First-principles data

At the r2SCAN level, Ta3C2 [R-3m] shows a bare plasma frequency ωpl of 5.28 eV, a Fermi velocity vF (rms) of 7.42 ×10⁵ m/s, a ρλ of 13.3 ×10⁻¹⁶ Ω m², a minimum plasma frequency of 4.50 eV, a max. plasma freq. of 6.56 eV and a product of bulk resistivity and mean free path (ρ0λ) along the optimal axis of 8.98 ×10⁻¹⁶ Ω m². According to r2SCAN, RuScLa [P4/nmm, #129] has a bare plasma frequency ωpl of 2.79 eV, a Fermi velocity vF (rms) of 3.20 ×10⁵ m/s, a ρλ of 21.4 ×10⁻¹⁶ Ω m², a minimum plasma frequency of 2.51 eV, a max. plasma freq. of 2.92 eV and a product of bulk resistivity and mean free path (ρ0λ) along the optimal axis of 19.5 ×10⁻¹⁶ Ω m². At the r2SCAN level, Ga₄Zn₄Ag [I4/mmm, #139] shows a bare plasma frequency ωpl of 9.60 eV, a Fermi velocity vF (rms) of 13.5 ×10⁵ m/s, a ρλ of 7.80 ×10⁻¹⁶ Ω m², a minimum plasma frequency of 9.18 eV, a max. plasma freq. of 10.39 eV and a product of bulk resistivity and mean free path (ρ0λ) along the optimal axis of 6.56 ×10⁻¹⁶ Ω m². According to r2SCAN, Zn₄AuPd [C2/m, #12] has a bare plasma frequency ωpl of 7.65 eV, a Fermi velocity vF (rms) of 9.99 ×10⁵ m/s, a ρλ of 9.05 ×10⁻¹⁶ Ω m², a minimum plasma frequency of 6.77 eV, a max. plasma freq. of 8.28 eV and a product of bulk resistivity and mean free path (ρ0λ) along the optimal axis of 8.08 ×10⁻¹⁶ Ω m². According to r2SCAN, In₅Ag₅Ba₂ [Amm2, #38] has a bare plasma frequency ωpl of 3.03 eV, a Fermi velocity vF (rms) of 4.86 ×10⁵ m/s, a ρλ of 28.2 ×10⁻¹⁶ Ω m², a minimum plasma frequency of 2.76 eV, a max. plasma freq. of 3.37 eV and a product of bulk resistivity and mean free path (ρ0λ) along the optimal axis of 24.9 ×10⁻¹⁶ Ω m². According to r2SCAN, Sn₂ScLa₂ [P4/mbm, #127] has a bare plasma frequency ωpl of 2.06 eV, a Fermi velocity vF (rms) of 3.00 ×10⁵ m/s, a ρλ of 37.4 ×10⁻¹⁶ Ω m², a minimum plasma frequency of 1.50 eV, a max. plasma freq. of 2.28 eV and a product of bulk resistivity and mean free path (ρ0λ) along the optimal axis of 31.7 ×10⁻¹⁶ Ω m². According to r2SCAN, AgPt₆Mg₅ [Immm, #71] has a bare plasma frequency ωpl of 6.45 eV, a Fermi velocity vF (rms) of 9.83 ×10⁵ m/s, a ρλ of 12.1 ×10⁻¹⁶ Ω m², a minimum plasma frequency of 6.26 eV, a max. plasma freq. of 6.81 eV and a product of bulk resistivity and mean free path (ρ0λ) along the optimal axis of 11.1 ×10⁻¹⁶ Ω m². According to r²SCAN+rVV10, PaHSeI [R3m, #160] has a bare plasma frequency ωpl of 0.70 eV, a Fermi velocity vF (rms) of 0.97 ×10⁵ m/s, a ρλ of 114 ×10⁻¹⁶ Ω m², a minimum plasma frequency of 0.40 eV, a max. plasma freq. of 0.81 eV and a product of bulk resistivity and mean free path (ρ0λ) along the optimal axis of 94.4 ×10⁻¹⁶ Ω m². According to r2SCAN, AgTaSc [P4/nmm, #129] has a bare plasma frequency ωpl of 3.58 eV, a Fermi velocity vF (rms) of 4.24 ×10⁵ m/s, a ρλ of 18.5 ×10⁻¹⁶ Ω m², a minimum plasma frequency of 3.49 eV, a max. plasma freq. of 3.62 eV and a product of bulk resistivity and mean free path (ρ0λ) along the optimal axis of 17.0 ×10⁻¹⁶ Ω m². At the r2SCAN level, V2Mn3Si [Cmmm] shows a bare plasma frequency ωpl of 3.29 eV, a Fermi velocity vF (rms) of 4.05 ×10⁵ m/s, a ρλ of 20.2 ×10⁻¹⁶ Ω m², a minimum plasma frequency of 2.63 eV, a max. plasma freq. of 4.21 eV and a product of bulk resistivity and mean free path (ρ0λ) along the optimal axis of 14.0 ×10⁻¹⁶ Ω m². At the r2SCAN level, Al₁₄GaAg [Amm2, #38] shows a bare plasma frequency ωpl of 7.96 eV, a Fermi velocity vF (rms) of 10.3 ×10⁵ m/s, a ρλ of 8.46 ×10⁻¹⁶ Ω m², a minimum plasma frequency of 7.74 eV, a max. plasma freq. of 8.28 eV and a product of bulk resistivity and mean free path (ρ0λ) along the optimal axis of 8.19 ×10⁻¹⁶ Ω m². At the r2SCAN level, FeNbGe [P4/nmm, #129] shows a bare plasma frequency ωpl of 2.53 eV, a Fermi velocity vF (rms) of 2.93 ×10⁵ m/s, a ρλ of 24.8 ×10⁻¹⁶ Ω m², a minimum plasma frequency of 2.35 eV, a max. plasma freq. of 2.62 eV and a product of bulk resistivity and mean free path (ρ0λ) along the optimal axis of 22.0 ×10⁻¹⁶ Ω m². According to r2SCAN, AgSc₂S [Cmcm, #63] has a bare plasma frequency ωpl of 3.48 eV, a Fermi velocity vF (rms) of 4.25 ×10⁵ m/s, a ρλ of 18.1 ×10⁻¹⁶ Ω m², a minimum plasma frequency of 1.90 eV, a max. plasma freq. of 4.16 eV and a product of bulk resistivity and mean free path (ρ0λ) along the optimal axis of 12.7 ×10⁻¹⁶ Ω m². At the r2SCAN level, ZnAg₈Mg₂ [Imm2, #44] shows a bare plasma frequency ωpl of 7.11 eV, a Fermi velocity vF (rms) of 10.4 ×10⁵ m/s, a ρλ of 10.7 ×10⁻¹⁶ Ω m², a minimum plasma frequency of 6.87 eV, a max. plasma freq. of 7.32 eV and a product of bulk resistivity and mean free path (ρ0λ) along the optimal axis of 9.93 ×10⁻¹⁶ Ω m². According to r2SCAN, PtZr₆Sb₂ [P-62m, #189] has a bare plasma frequency ωpl of 3.22 eV, a Fermi velocity vF (rms) of 3.63 ×10⁵ m/s, a ρλ of 17.9 ×10⁻¹⁶ Ω m², a minimum plasma frequency of 1.80 eV, a max. plasma freq. of 4.96 eV and a product of bulk resistivity and mean free path (ρ0λ) along the optimal axis of 7.69 ×10⁻¹⁶ Ω m². According to r2SCAN, Fe5Ni4 [I4/mmm] has a bare plasma frequency ωpl of 6.39 eV, a Fermi velocity vF (rms) of 4.86 ×10⁵ m/s, a ρλ of 8.49 ×10⁻¹⁶ Ω m², a minimum plasma frequency of 6.31 eV, a max. plasma freq. of 6.54 eV and a product of bulk resistivity and mean free path (ρ0λ) along the optimal axis of 5.90 ×10⁻¹⁶ Ω m². At the r2SCAN level, Sc₂Y [C2/m, #12] shows a bare plasma frequency ωpl of 1.78 eV, a Fermi velocity vF (rms) of 2.14 ×10⁵ m/s, a ρλ of 34.2 ×10⁻¹⁶ Ω m², a minimum plasma frequency of 1.23 eV, a max. plasma freq. of 2.41 eV and a product of bulk resistivity and mean free path (ρ0λ) along the optimal axis of 18.8 ×10⁻¹⁶ Ω m². At the r²SCAN+rVV10 level, NiBa₂As₂ [C2/m, #12] shows a bare plasma frequency ωpl of 1.99 eV, a Fermi velocity vF (rms) of 2.47 ×10⁵ m/s, a ρλ of 35.5 ×10⁻¹⁶ Ω m², a minimum plasma frequency of 0.83 eV, a max. plasma freq. of 3.08 eV and a product of bulk resistivity and mean free path (ρ0λ) along the optimal axis of 17.4 ×10⁻¹⁶ Ω m². At the r2SCAN level, CoZrGe [P-62m, #189] shows a bare plasma frequency ωpl of 1.73 eV, a Fermi velocity vF (rms) of 2.04 ×10⁵ m/s, a ρλ of 41.8 ×10⁻¹⁶ Ω m², a minimum plasma frequency of 1.47 eV, a max. plasma freq. of 2.16 eV and a product of bulk resistivity and mean free path (ρ0λ) along the optimal axis of 25.2 ×10⁻¹⁶ Ω m². At the r2SCAN level, Mg3Zn6Ga5 [Pmmn] shows a bare plasma frequency ωpl of 4.89 eV, a Fermi velocity vF (rms) of 8.65 ×10⁵ m/s, a ρλ of 19.1 ×10⁻¹⁶ Ω m², a minimum plasma frequency of 4.22 eV, a max. plasma freq. of 5.98 eV and a product of bulk resistivity and mean free path (ρ0λ) along the optimal axis of 13.6 ×10⁻¹⁶ Ω m². According to r2SCAN, Pt₅NiFe₆ [Immm, #71] has a bare plasma frequency ωpl of 5.96 eV, a Fermi velocity vF (rms) of 5.39 ×10⁵ m/s, a ρλ of 9.27 ×10⁻¹⁶ Ω m², a minimum plasma frequency of 5.88 eV, a max. plasma freq. of 6.03 eV and a product of bulk resistivity and mean free path (ρ0λ) along the optimal axis of 8.68 ×10⁻¹⁶ Ω m². At the r2SCAN level, Rh₅TiZr₂ [Pbam, #55] shows a bare plasma frequency ωpl of 3.05 eV, a Fermi velocity vF (rms) of 3.53 ×10⁵ m/s, a ρλ of 20.9 ×10⁻¹⁶ Ω m², a minimum plasma frequency of 2.77 eV, a max. plasma freq. of 3.33 eV and a product of bulk resistivity and mean free path (ρ0λ) along the optimal axis of 19.3 ×10⁻¹⁶ Ω m². According to r²SCAN+rVV10, RuRhSb6 [C2/m] has a bare plasma frequency ωpl of 1.77 eV, a Fermi velocity vF (rms) of 2.65 ×10⁵ m/s, a ρλ of 48.4 ×10⁻¹⁶ Ω m², a minimum plasma frequency of 1.70 eV, a max. plasma freq. of 1.85 eV and a product of bulk resistivity and mean free path (ρ0λ) along the optimal axis of 44.4 ×10⁻¹⁶ Ω m². According to r2SCAN, Au₂PdRhSr₈ [P2/m, #10] has a bare plasma frequency ωpl of 2.16 eV, a Fermi velocity vF (rms) of 3.31 ×10⁵ m/s, a ρλ of 38.7 ×10⁻¹⁶ Ω m², a minimum plasma frequency of 1.89 eV, a max. plasma freq. of 2.53 eV and a product of bulk resistivity and mean free path (ρ0λ) along the optimal axis of 28.1 ×10⁻¹⁶ Ω m². According to r²SCAN+U, MnYbO₄ [I4₁/amd, #141] has a bare plasma frequency ωpl of 0.34 eV, a Fermi velocity vF (rms) of 0.57 ×10⁵ m/s, a ρλ of 279 ×10⁻¹⁶ Ω m², a minimum plasma frequency of 0.26 eV, a max. plasma freq. of 0.46 eV and a product of bulk resistivity and mean free path (ρ0λ) along the optimal axis of 154 ×10⁻¹⁶ Ω m². According to r2SCAN, Ru₃MoTi₄ [P4/mmm, #123] has a bare plasma frequency ωpl of 4.93 eV, a Fermi velocity vF (rms) of 4.94 ×10⁵ m/s, a ρλ of 11.1 ×10⁻¹⁶ Ω m², a minimum plasma frequency of 3.93 eV, a max. plasma freq. of 5.37 eV and a product of bulk resistivity and mean free path (ρ0λ) along the optimal axis of 9.09 ×10⁻¹⁶ Ω m². At the r2SCAN level, Au₂EuBa [Pmn2₁, #31] shows a bare plasma frequency ωpl of 2.35 eV, a Fermi velocity vF (rms) of 3.09 ×10⁵ m/s, a ρλ of 30.5 ×10⁻¹⁶ Ω m², a minimum plasma frequency of 1.92 eV, a max. plasma freq. of 2.65 eV and a product of bulk resistivity and mean free path (ρ0λ) along the optimal axis of 24.1 ×10⁻¹⁶ Ω m². At the r2SCAN level, V2Fe2Co2GaAl [P-4m2] shows a bare plasma frequency ωpl of 3.39 eV, a Fermi velocity vF (rms) of 3.81 ×10⁵ m/s, a ρλ of 17.5 ×10⁻¹⁶ Ω m², a minimum plasma frequency of 3.00 eV, a max. plasma freq. of 4.06 eV and a product of bulk resistivity and mean free path (ρ0λ) along the optimal axis of 12.6 ×10⁻¹⁶ Ω m². At the r2SCAN level, NiMnSb₄ [P2/m, #10] shows a bare plasma frequency ωpl of 3.73 eV, a Fermi velocity vF (rms) of 5.47 ×10⁵ m/s, a ρλ of 21.0 ×10⁻¹⁶ Ω m², a minimum plasma frequency of 2.72 eV, a max. plasma freq. of 4.67 eV and a product of bulk resistivity and mean free path (ρ0λ) along the optimal axis of 14.3 ×10⁻¹⁶ Ω m². According to r²SCAN+rVV10, VNbCTe₂ [P3m1, #156] has a bare plasma frequency ωpl of 1.98 eV, a Fermi velocity vF (rms) of 3.48 ×10⁵ m/s, a ρλ of 46.0 ×10⁻¹⁶ Ω m², a minimum plasma frequency of 0.80 eV, a max. plasma freq. of 2.35 eV and a product of bulk resistivity and mean free path (ρ0λ) along the optimal axis of 33.0 ×10⁻¹⁶ Ω m². At the r2SCAN level, Heusler SnNi₂Lu shows a bare plasma frequency ωpl of 4.12 eV, a Fermi velocity vF (rms) of 4.20 ×10⁵ m/s and a ρλ of 12.8 ×10⁻¹⁶ Ω m². According to r²SCAN+rVV10, Y6Ir2AuTe3 [C2/m] has a bare plasma frequency ωpl of 2.80 eV, a Fermi velocity vF (rms) of 4.27 ×10⁵ m/s, a ρλ of 29.2 ×10⁻¹⁶ Ω m², a minimum plasma frequency of 2.68 eV, a max. plasma freq. of 3.03 eV and a product of bulk resistivity and mean free path (ρ0λ) along the optimal axis of 26.1 ×10⁻¹⁶ Ω m².